Simulation summary

O_i in low-density a-InGaZnO4 (ρ = 4.75 g/cm³) (peroxide site, distances for charge 0: r(In–O_a) = 2.17, 2.25 Å, r(Zn–O_b) = 2.09 Å, r(In–O_b) = 2.16 Å) was studied in HSE06 (remark: a learned potential made the glass; not checked against measurements, and a related check on crystals missed; one site in one model; includes a lasting rearrangement of the glass), where its ε(2-/0) − Ev equals 1.77 eV.

Carbon incorporated on the oxygen sublattice neighboring magnesium incorporated on the hafnium sublattice (CO–MgHf) in hafnia (Pca21, orthorhombic) (ground-state configuration in each charge state) was studied in HSE06 (remark: not checked against measurements), where its ε(+/2+) − Ev equals 3.57 eV, its pressure derivative of the (+2/+1) level position above the valence-band maximum equals -17 meV/GPa and its d[EC − ε(+2/+1)]/dP equals 26 meV/GPa.

Sodium incorporated on the gallium sublattice (NaGa) in wurtzite gallium nitride (P63mc, hexagonal) (ground-state configuration in each charge state) was studied in HSE06 (remark: not checked against measurements), where its ε(-/0) − Ev equals 0.89 eV, its pressure derivative of the (0/-1) level position above the valence-band maximum equals -3 meV/GPa and its d[EC − ε(0/-1)]/dP equals 41 meV/GPa.

Oxygen in an interstitial position (O_i) in β-silicon nitride (total magnetic moment 0 μB for q = 0 and 1 μB for q = -1) was studied in DD-r2SCAN (remark: one charge is never the lowest (negative U)), where its ε(-/0) − Ev equals 2.91 eV and its Ec − ε(-/0) equals 4.04 eV.

Within G₀W₀@r2SCAN + r2SCAN relaxation energies, Cu on Zr's site in ZrO2 (P42/nmc) (remark: less sure for a partly filled d or f shell; the host's gap may be too narrow; a doubtful quasiparticle; not converged with the cell's size; not checked against measurements) is found to have an ε(3-/2-) − Ev of 4.81 eV.

Carbon incorporated on the silicon sublattice neighboring fluorine incorporated on the oxygen sublattice (CSi–FO) in quartz (silica) (P3221, trigonal) (ground-state configuration in each charge state) was studied in r2SCAN (remark: its two charges lie on unlike sites or axes; not checked against measurements), where its ε(-/0) − Ev equals 5.56 eV.

Arsenic incorporated on the oxygen sublattice (AsO) in rock-salt magnesium oxide was studied in DD-RSH-CAM (remark: an unsure finite-size correction; the host's gap may be too wide; this method missed its lab check), where its ε(3+/5+) − Ev equals 2.41 eV and its Ec − ε(3+/5+) equals 6.11 eV.

Within r2SCAN with HSE06 band edges, C on O's site in cubic Sc2O3 (Ia-3) (remark: the host's gap may be too narrow) is found to have an ε(+/2+) − Ev of 2.87 eV, an Ec − ε(+/2+) of 2.83 eV, an ε(2-/-) − Ev of 3.81 eV and an Ec − ε(2-/-) of 1.89 eV.

Sn on W's site in 2H-WSe2 (P63/mmc) was studied in HSE06, where its ε(-/0) − Ev equals 0.57 eV, its Ec − ε(-/0) equals 0.95 eV, its ε(2-/-) − Ev equals 1.12 eV and its Ec − ε(2-/-) equals 0.40 eV.

Hafnium incorporated on the arsenic sublattice (HfAs) in α-arsenic tritelluride (4i Wyckoff site, 6 Te neighbours, mean distance 2.87 Å) was studied in DD-RSH-CAM + a hydrogenic model with r2SCAN's band mass (remark: spin-orbit coupling matters here, and is left out; less sure for a partly filled d or f shell; this method missed its lab check), where its ε(0/+) − Ev equals 0.61 eV and its Ec − ε(0/+) equals 0.00 eV.

Chromium in an interstitial position (Cr_i) in Ge4Se3S (P-1, triclinic) (alloy with ordered site occupancies) was studied in r2SCAN+rVV10 with HSE06 band edges (remark: a lower state may be missing; less sure for a partly filled d or f shell), where its ε(+/2+) − Ev equals 0.51 eV, its Ec − ε(+/2+) equals 0.95 eV, its ε(0/+) − Ev equals 1.08 eV and its Ec − ε(0/+) equals 0.38 eV.

Tin incorporated on the molybdenum sublattice (SnMo) in 3R-molybdenum disulphide (R3m, rhombohedral) was studied in HSE06, where its ε(-/0) − Ev equals 0.23 eV, its Ec − ε(-/0) equals 1.10 eV, its ε(2-/-) − Ev equals 0.77 eV and its Ec − ε(2-/-) equals 0.56 eV.

Te-substitutional In in freestanding ML 2H-MoTe2 was studied in r2SCAN+rVV10 + SOC (remark: such values missed their lab check), where its ε(0/+) − Ev equals -0.13 eV, its Ec − ε(0/+) equals 1.17 eV, its ε(+1/0) − E_vac equals -5.07 eV, its ε(-/0) − Ev equals 0.67 eV, its Ec − ε(-/0) equals 0.37 eV and its ε(0/-1) − E_vac equals -4.28 eV.

Mo-substitutional Nb in freestanding ML 2H-MoSe2 was studied in dielectric-dependent range-separated hybrid r2SCAN (remark: depends on the cell's size; a charge is only barely stable; such values missed their lab check), where its ε(0/+) − Ev equals 0.07 eV, its Ec − ε(0/+) equals 2.37 eV and its ε(+1/0) − E_vac equals -5.92 eV.

Within DD-PBE0 on r2SCAN geometries, an interstitial Zn solute atom in hydrogenated amorphous silicon carbonitride SiCN:H (39% H) (lowest-energy site per supercell, averaged over supercells) (remark: not checked against measurements; the glass is a bond-switching model) is found to have an ε(0/2+) − Ev of 1.95 eV.

Zr on Be's site in wurtzite BeO (P63mc) was studied in r2SCAN with HSE06 band edges (remark: less sure for a partly filled d or f shell; the host's gap may be too narrow), where its ε(0/+) − Ev equals 6.42 eV and its Ec − ε(0/+) equals 3.15 eV.